Computed values

| Crystal | Space group | Case | Theory | Remark | Result |
|---|---|---|---|---|---|
| HfZr₆In | P4/mmm, tetragonal | - | SG4 | - | density of states within about 0.4 eV of the Fermi energy 1.238 states/eV per atom |
| In₂GeSTe₂ | P3m1, trigonal | neutral tellurium-on-sulfur antisite (Te_S), 24-atom host supercell, chemical potentials taken from the elemental phases | HSE06 | doubtful: it includes the strain energy of another functional's geometry | E_f 0.25 eV |
| Mn₂Co₃Al | Cmmm, orthorhombic | (100) face, slab thickness = 7.9 Å | HISS | - | density of states within about 0.2 eV of the Fermi energy 0.207 states/eV per atom; spin polarisation in the vicinity of the Fermi level 24.11 %; maximum spin magnetic moment on a single atom 4.004 Bohr magnetons |
| Nb₄ZnSnC₂ | P6̄m2, hexagonal | - | r2SCAN+D3(BJ) | - | mean atomic volume 15.0 Å³/atom |
| AgTeSe4 | P2/c | (110) surface, 4.0 Å film | PBEsol | - | WF 4.92 eV |
| Pt2Si3 | P63/mmc | Pb substituting for Pt, 6.25% Pb | OFR2 | - | density of states within about 0.4 eV of the Fermi energy 0.278 states/eV per atom |
| Si | P2₁/m, monoclinic | (001) face, slab thickness 15.7 Å, H-passivated | PBEsol | - | electron affinity (EA) 4.00 eV |
| TaRuCoAl | F-43m | - | PBEsol | - | density of states within about 0.4 eV of the Fermi energy 0.607 states/eV per atom; spin polarisation in the vicinity of the Fermi level 36.62 %; maximum spin magnetic moment on a single atom 0.779 Bohr magnetons |
| Ta₁₆AlGa | C2/m, monoclinic | - | r²SCAN | doubtful: it includes the strain energy of another functional's geometry | heat of formation -0.05 eV/atom |
| Hf₂Ni₃Cu₄ | C2/m, monoclinic | manganese incorporated on the hafnium sublattice (Mn_Hf), 1 out of 8 | r2SCAN+rVV10 | - | density of states within about 0.4 eV of the Fermi energy 0.516 states/eV per atom; spin polarisation in the vicinity of the Fermi level 0.40 %; total magnetization of the cell 4.285 Bohr magnetons; maximum spin magnetic moment on a single atom 4.165 Bohr magnetons |
| La₃PdZn | C2/m, monoclinic | (100) face, slab thickness = 8.2 Å | PBEsol | - | γ_surf 0.98 J m⁻² |
| Al₃GaGe₂O₁₀ | Cm, monoclinic | - | r²SCAN | - | calculated E_gap 4.51 eV |
| NiAgIn₄ | P4/mmm, tetragonal | neutral vacancy on the silver sublattice (V_Ag), 24-atom host supercell, chemical potentials taken from the elemental phases | r²SCAN | - | E_f 0.54 eV |
| TiPdSi | Pnma, orthorhombic | arsenic incorporated on the silicon sublattice (As_Si), 1 out of 16 | TM | - | calculated gap between the highest occupied and lowest unoccupied levels 0.000 eV |
| TiVW | P4/nmm | (100) surface, 7.7 Å film | LDA | - | WF 3.30 eV |
| SrCoAsO₆ | P312, trigonal | (112̄0) face, slab thickness = 7.3 Å | r²SCAN | - | calculated E_gap 0.80 eV |